- Ni on the Si site at the Σ11 (113)[1$\bar{1}$0] symmetric tilt grain boundary of fluorite-structured CoSi$_{2}$, solute coverage of 1.07 nm⁻²: DFT (PBEsol) (remark: not checked against measurements) segregation energy from the same sort of site in bulk CoSi2 (negative if bound) (most stable site) -1.42 eV